Ag-on-Ni substitutional defect at a CsCl-type NiAl Σ5 (310)[001] symmetric tilt CSL boundary, with 1.29 solute atoms per square nanometre by r²SCAN (remark: not checked against measurements) => segregation energy at the most favorable site relative to the corresponding bulk NiAl site, negative if segregating -0.82 eV